DFT-PBE run on WSeTe (space group #186), 2D form, 1 layer thick (remark: doubtful) finished: electron affinity = 3.85 eV
HSE06@PBE run on ordered GaTe0.5S0.5, 2D form (remark: doubtful) finished: electron affinity = 4.38 eV
DFT-PBE run on ordered Ge0.5Si0.5O2 (space group #20), (110) facet, 10.0 Å thick film finished: electron affinity = 4.56 eV
DFT (r2SCAN) run on ordered Hg0.5Zn0.5S0.5Se0.5 (space group #160), (11-20) facet, 8.1 Å thick film finished: electron affinity = 4.36 eV
r²SCAN+D4 run on ordered GaP0.6As0.4 (space group #160), (11-20) facet, 7.9 Å thick film finished: electron affinity = 4.00 eV
PBE+D3(BJ) run on Sn2S3Se (space group Cm), sheet, 2 layers (remark: doubtful) finished: electron affinity = 5.12 eV
DFT (LDA) run on ordered BiSbSe1.5Te0.5S (space group #6), 2D form, 2 monolayers (remark: doubtful) finished: electron affinity = 5.35 eV
DFT (LDA) run on Si (space group C2/m), (110) surface, 13.9 Å film, hydrogen-capped finished: electron affinity = 3.66 eV
DFT-PBE run on Cr3AlO4Cl4, 2D form (remark: doubtful) finished: electron affinity = 4.70 eV
PBE+D3(BJ) run on Bi3SbSe6, neutral vacancy on the selenium sublattice (site 3 of 6) in a sheet, 20-site supercell finished: electron affinity = 4.70 eV
DFT-PBE run on InSc2N3 (space group #164), (10-10) facet, 11.2 Å thick film finished: electron affinity = 3.42 eV
DFT-PBE run on ordered W0.5Mo0.5O2 (space group #8), 2D form, 2 monolayers finished: electron affinity = 5.41 eV